Computed values

| Crystal | Symmetry | Case | Theory | Remark | Result |
|---|---|---|---|---|---|
| SnBiSbTe4 | R3m, #160 | - | rev-vdW-DF2 | - | a-axis length 4.406 angstrom; c-axis lattice parameter 41.66 angstrom; theoretical density 6.827 g/cc; average distance from each atom to its closest neighbor 3.104 angstrom; average spacing between neighboring layers 13.89 angstrom |
| AuBe | P213 | (001) surface, 7.0 Å film | DFT-r2SCAN | doubtful | vacuum work function 4.9 eV |